Simulation summary

Crystal, Space group, Functional, Enthalpy of formation [eV per atom]
SrCaNbTiO6, Pmmm, SevenNet-l3i5 (machine-learned potential), -2.91